{"compound": "monoclinic Zn4SiGe3O12", "space_group": "Cm, no. 8", "method": "DFT (PBEsol)", "remark": "doubtful: the cell and its end members may not have kept one structure", "alloy formation enthalpy from the Ibam parent compounds ZnSiO3 and ZnGeO3 [meV per atom]": 2.897}